DFT results

We ran transition-state theory on r²SCAN+rVV10 on the reaction Mo(MeCp)(CO)2(NO) → Mo(MeCp)(CO)(NO)* + CO (Mo(MeCp)(CO)2(NO) = dicarbonyl(methylcyclopentadienyl)(nitrosyl)molybdenum) at a full inhibitor layer of acetic acid (bound by AcOH + NH2* → C2H3O2* + NH3; 4.3 per nm²), less one molecule per cell, on a-Si3N4 with an areal density of 4.3 per nm² for NH2 and 4.3 per nm² for NH (at a gas pressure of 10 Pa, in a 1.16 nm² simulation cell) (remark: not checked against measurements; its edge-sharing tetrahedra may be unusually reactive; one patch of a glass that a learned potential made; the slab has a lower form; with estimated vibrations) and found that its log10 of the site-normalized net reaction rate in s⁻¹ at 150 °C, with competing channels neglected is -14.3, its log10 of the site-normalized net reaction rate in s⁻¹ at 250 °C, with competing channels neglected is -11.9 and its log10 of the site-normalized net reaction rate in s⁻¹ at 350 °C, with competing channels neglected is -10.3. When the reaction Hf(NEtMe)4 → Hf(NEtMe)3* + NEtMe* (Hf(NEtMe)4 = tetrakis(ethylmethylamido)hafnium) at a full inhibitor layer of trimethoxy(propyl)silane (bound by Si(nPr)(OMe)3 → SiC5H13O2* + CH2O* + ½ H2; 2.0 per nm²) on bare W(110) (1.48 nm² cell, gas at 10 Pa) is calculated with transition-state theory on r²SCAN+rVV10 (remark: not checked against measurements; from a constrained structure, not a true saddle; the final products' energy is unknown; the inhibitors move aside, over an unknown barrier; with estimated vibrations), the log10 of the site-normalized net reaction rate in s⁻¹ at 150 °C, with competing channels neglected is -45.6, the log10 of the site-normalized net reaction rate in s⁻¹ at 250 °C, with competing channels neglected is -38.3 and the log10 of the site-normalized net reaction rate in s⁻¹ at 350 °C, with competing channels neglected is -33.2. When the reaction [C2H3O2]* + Ta(NMe2)5 → NMe2* + [C2H3O2]Ta(NMe2)4 (Ta(NMe2)5 = pentakis(dimethylamido)tantalum) at a full inhibitor layer of acetic acid (bound by AcOH + OH* → C2H3O2* + H2O; 3.4 per nm²), less one molecule per cell, on a-SiO2 (4.1 OH/nm²) (at a gas pressure of 10 Pa, in a 1.45 nm² simulation cell) is calculated with transition-state theory on HSE06-D3(BJ)//r²SCAN+rVV10 (remark: not checked against measurements; an unconfirmed saddle; one patch of a glass that a learned potential made; the separated products may be too high; the slab has a lower form; with estimated vibrations), the log10 of the site-normalized net reaction rate in s⁻¹ at 150 °C, with competing channels neglected is -12.8, the log10 of the site-normalized net reaction rate in s⁻¹ at 250 °C, with competing channels neglected is -10.9 and the log10 of the site-normalized net reaction rate in s⁻¹ at 350 °C, with competing channels neglected is -9.7. We ran transition-state theory on r²SCAN+rVV10 on the reaction HfCpCl3 → Hf(C5H5)Cl2* + Cl* (with one of the surface's OH pulled off it and onto the Hf in the product's settled form; HfCpCl3 = trichloro(cyclopentadienyl)hafnium) on a-Al2O3 (7.2 OH/nm²) (at a gas pressure of 10 Pa, in a 1.11 nm² simulation cell) (remark: this method missed its lab check on sticking probabilities; includes a surface proton's move; one patch of a glass that a learned potential made; other bonds change too; the product can fall back, so it assumes a further step that takes 1 s; the saddle may be that of another motion; the slab has a lower form) and found that its log10 of the site-normalized net reaction rate in s⁻¹ at 150 °C, with competing channels neglected is -5.1, its log10 of the site-normalized net reaction rate in s⁻¹ at 250 °C, with competing channels neglected is -4.1, its log10 of the site-normalized net reaction rate in s⁻¹ at 350 °C, with competing channels neglected is -4.3 and its log10 of the site-normalized net reaction rate in s⁻¹ at 450 °C, with competing channels neglected is -5.8. When the reaction Ru(EtCp)2 → C14H17Ru* + H* (by C-H scission; Ru(EtCp)2 = bis(ethylcyclopentadienyl)ruthenium) at a full inhibitor layer of acetylacetone (enol) (bound by Hacac → C5H7O2* + ½ H2; 3.3 per nm²), less one molecule per cell, on bare Mo(110) (1.54 nm² cell, gas at 10 Pa) is calculated with transition-state theory on rev-vdW-DF2//r²SCAN+rVV10 (remark: not checked against measurements; an unconfirmed saddle; assumes that the H is carried off; with estimated vibrations), the log10 of the site-normalized net reaction rate in s⁻¹ at 150 °C, with competing channels neglected is -10.2, the log10 of the site-normalized net reaction rate in s⁻¹ at 250 °C, with competing channels neglected is -8.6 and the log10 of the site-normalized net reaction rate in s⁻¹ at 350 °C, with competing channels neglected is -7.4. When the reaction O-H* + HfCl4 → O-HfCl3* + HCl at a full inhibitor layer of butanal (bound by butanal + H* → C4H9O*; 3.0 per nm²), less one molecule per cell, on hydroxylated monoclinic ZrO2(-111), with 4.5 bridging OH per nm² (1.33 nm² cell, gas at 10 Pa) is calculated with transition-state theory on optB88-vdW//r²SCAN+rVV10 (remark: not checked against measurements; from a constrained structure, not a true saddle; the true top may be higher; with estimated vibrations), the log10 of the site-normalized net reaction rate in s⁻¹ at 150 °C, with competing channels neglected is 2.1, the log10 of the site-normalized net reaction rate in s⁻¹ at 250 °C, with competing channels neglected is 4.0 and the log10 of the site-normalized net reaction rate in s⁻¹ at 350 °C, with competing channels neglected is 4.1. When the reaction SiH3(NSi2H6) → SiH2(NSi2H6)* + H* on clean (100) surface of TiN (at a gas pressure of 10 Pa, in a 1.16 nm² simulation cell) is calculated with transition-state theory on r²SCAN+rVV10 (remark: this method missed its lab check on sticking probabilities; assumes that the H is carried off; with estimated vibrations), the log10 of the site-normalized net reaction rate in s⁻¹ at 150 °C, with competing channels neglected is 2.8, the log10 of the site-normalized net reaction rate in s⁻¹ at 250 °C, with competing channels neglected is 4.2, the log10 of the site-normalized net reaction rate in s⁻¹ at 350 °C, with competing channels neglected is 4.2 and the log10 of the site-normalized net reaction rate in s⁻¹ at 450 °C, with competing channels neglected is 3.7. We ran transition-state theory on rev-vdW-DF2//r²SCAN+rVV10 on the reaction Ru(chd)(CO)3 → C9H7O3Ru* + H* (by C-H scission; Ru(chd)(CO)3 = tricarbonyl(1,3-cyclohexadiene)ruthenium) at a full inhibitor layer of pyridine (bound by pyridine → pyridine*; 2.5 per nm²) on bare Ru(0001) (1.57 nm² cell, gas at 10 Pa) (remark: not checked against measurements; no path to this product was searched; the inhibitors move aside, over an unknown barrier; with estimated vibrations) and found that its log10 of the site-normalized net reaction rate in s⁻¹ at 150 °C, with competing channels neglected is -15.9, its log10 of the site-normalized net reaction rate in s⁻¹ at 250 °C, with competing channels neglected is -13.7 and its log10 of the site-normalized net reaction rate in s⁻¹ at 350 °C, with competing channels neglected is -12.1. When the reaction [C4H10N]* + HfCl4 → Cl* + [C4H10N]HfCl3 at a full inhibitor layer of butylamine (bound by BuNH2 → C4H10N* + ½ H2; 6.1 per nm²), less one molecule per cell, on bare copper(111) (at a gas pressure of 10 Pa, in a 1.48 nm² simulation cell) is calculated with transition-state theory on optB88-vdW//r²SCAN+rVV10 (remark: not checked against measurements; from a constrained structure, not a true saddle; the top may be a constrained point on the way into the layer; with estimated vibrations), the log10 of the site-normalized net reaction rate in s⁻¹ at 150 °C, with competing channels neglected is -5.8, the log10 of the site-normalized net reaction rate in s⁻¹ at 250 °C, with competing channels neglected is -4.7 and the log10 of the site-normalized net reaction rate in s⁻¹ at 350 °C, with competing channels neglected is -3.9. We ran transition-state theory on r²SCAN+rVV10 on the reaction [C2H3O2]* + MoO2Cl2 → Cl* + [C2H3O2]MoO2Cl* at a full inhibitor layer of acetic acid (bound by AcOH + OH* → C2H3O2* + H2O; 5.7 per nm²), less one molecule per cell, on OH-terminated wz-CoO(0001), 5.7 bridge-bonded OH per nm², a model for cobalt's native oxide (at a gas pressure of 10 Pa, in a 1.40 nm² simulation cell) (remark: not checked against measurements; from a constrained structure, not a true saddle; the product can fall back, so it assumes a further step that takes 1 s; with estimated vibrations) and found that its log10 of the site-normalized net reaction rate in s⁻¹ at 250 °C, with competing channels neglected is -8.7, its log10 of the site-normalized net reaction rate in s⁻¹ at 400 °C, with competing channels neglected is -6.8 and its log10 of the site-normalized net reaction rate in s⁻¹ at 550 °C, with competing channels neglected is -7.3.